Formula  Symmetry  Theory  Remark  Result
Cu4TeSe5  I4/m  HSE06 hybrid DFT  -  density of states N(E) averaged over approximately E_F ± 0.2 eV 0.433 states/eV per atom
Ce2FeNiN  P4/mmm  rMS-RPBEl  -  computed energy gap 0.0 eV
CaAgCl₆  R3̄m  DFT-LDA  -  minimum optical phonon frequency ω_min at the Γ point (imaginary modes negative) -46.28 1/cm
C₁₀H₈ClP₃  P1̄  PBEsol+D3  -  conduction-band effective mass 2.63 m_e
ordered BeZnTe₀.₅S₁.₅  Cm  HSE06 hybrid DFT  -  volume 19 Å3/atom
Zr6NO  R-3  vdW-DF-cx  doubtful: it includes the strain energy of another functional's geometry  formation energy from the elements -1.3 eV atom⁻¹
Ba4MgO5  I4/m  SCAN+rVV10  doubtful  conduction-band effective mass 0.72 m_e
Mg₂AgAuSe₄  Cmmm  r2SCAN meta-GGA  -  theoretical density 5.906 g/cm³; average nearest-neighbour interatomic distance 2.502 angstrom; length of lattice vector a 7.024 angstrom; b 13.95 angstrom; c lattice constant 3.842 angstrom; average first-shell bond length around the Se site 2.646 angstrom